First-principles data

Q: What does r2SCAN with HSE06 band edges give for the P_{Si} defect in sinoite (disilicon dinitride oxide) (remark: a further charge may be stable; this method missed its lab check)?
A: The lowest stable charge is -3 e.

Q: What does DD-RSH-CAM give for the Rh_{Ti} defect in rhombohedral barium titanate (remark: a charge may not be stable; less sure for a partly filled d or f shell; the carriers may be the host's own)?
A: The transition level above valence band (+3/+1) is 0.97 eV and the transition level below conduction band (+3/+1) is 4.22 eV.

Task: estimate the r2SCAN+rVV10 result for one He atom in TiSi2O6 in non-crystalline form (at one cell's bottleneck, in a ring of 3 Ti, 4 Si and 7 O atoms, centred 2.07 Å from the nearest atom of the undisturbed glass, closest contact He to O 2.25 Å) (remark: not checked against measurements; a learned potential made the glass).
Answer: barrier to permeation (highest point of the easiest path through the glass, relative to the free gas) 0.25 eV, barrier to diffusion (highest point of the easiest path through the glass, relative to the lowest site) 0.30 eV and zero-point correction to the barrier to permeation 0.04 eV

Q: What does r²SCAN give for the (B_{Si}–Mg_{Si}) defect complex in alpha-quartz silica (ground-state configuration in each charge state) (remark: not checked against measurements)?
A: The relaxation volume (charge -1, Fermi level at the valence band top) is 17.6 Å³, the relaxation volume (charge -1, Fermi level at the conduction band bottom) is 2.7 Å³, the slope of the formation energy with tensile biaxial strain in the (001) plane (charge -1, Fermi level at the valence band top) is -72 meV/%, the slope of the formation energy with tensile strain under uniaxial stress along [100] (charge -1, Fermi level at the valence band top, minimum over orientations) is -77 meV/% and the slope of the formation energy with tensile strain under uniaxial stress along [100] (charge -1, Fermi level at the valence band top, maximum over orientations) is 3 meV/%.